Simulation summary

At the DFT (LDA) level, ZrNiGe (P4/nmm) (at 15 GPa) shows an average DOS within approximately ±0.2 eV of the Fermi level of 0.492 states/eV per atom.